PBEsol ΔSCF on r2SCAN+rVV10 geometries gives a surface Al atom (bonded to 5 O; 1.5 Å below the adsorbate-free surface's top heavy atom) beside reacted SiMe3F (split into C2H6FSi (on Al and O) and CH3 (on Al)) on bare α-Al2O3(0001) (coverage 0.73 per nm²) (remark: its lab check passed, but had no case like this; other products may be lower) an aluminum 2p3/2 core-electron binding energy shift (ΔCEBE) from the same level in the substrate of 0.27 eV.